DFT results

Within DFT-PBEsol, interstitial carbon at the Σ = 11 (113)[1-10] symmetrical tilt grain boundary in fluorite-type NiSi2 (one solute per 0.72 nm² of boundary area) (remark: not checked against measurements) is found to have a Rice-Wang strengthening energy per solute atom (positive = strengthening, negative = embrittling), solute left at its as-cleaved site of 0.11 eV.
Within DFT (r2SCAN), the Σ9 (114)[1-10] symmetric tilt grain boundary in bcc W (pulled along its normal at 0 K with the lateral lattice held, 34-site bicrystal 4.5 Å across at its narrowest with boundaries 13 Å apart, 520 eV cutoff, strain counted from the clean bicrystal's length) (remark: not fully relaxed) is found to have a radius of the largest cavity at a strain of 15%, from its centre to the nearest nucleus of 2.7 Å and a largest lateral slip between neighbouring atoms (at 15% strain) of 0.4 Å.
the gas-phase dissociation ZnEt(SMe) → ZnEt + SMe was studied in PBE0-D3(BJ)//ωB97X-D3(BJ) (remark: not checked against measurements), where its BDE(0 K) equals 3.24 eV.
Within DFT (r2SCAN), antimony substituted for silicon at the Σ11 (113)[1-10] symmetrical tilt grain boundary in fluorite-structured CoSi2 (on a Si site at a distance of 2.3 Å from the grain boundary plane, 1 solute atom per 0.94 nm² of boundary) (remark: not checked against measurements) is found to have a ΔE_seg from a substitutional site in bulk CoSi2 (negative = attractive) of -0.14 eV.